DFT results

Hg$_{2}$CaSr$_{3}$Ge$_{2}$ (P-4m2) | HSE | formation energy -0.6 eV per atom
PtRhRu$_{2}$ (P2/m) | SevenNet-l3i5 (machine-learned potential) | formation energy 0.1 eV per atom
NaInSTe (Cc) | GGA-PBEsol | formation energy -0.7 eV per atom
Au$_{2}$MgSiSSe$_{3}$ (Cm) | r2SCAN+D4 (remark: doubtful: it includes the strain energy of another functional's geometry) | formation energy -0.5 eV per atom